DFT results

According to r²SCAN, an In atom (bonded to 6 O at 2.08 to 2.37 Å) in a-InGaZnO4 (cooling rate 270 K/ps) (sample 5, generated by quenching, no defect introduced) (remark: such values missed their lab check, which had only other elements; a learned potential made the glass; the sign means little, as η is near 1) has a ¹¹⁵In quadrupolar coupling constant C_Q of -127 MHz and an asymmetry ηQ of the quadrupole coupling tensor of 0.96.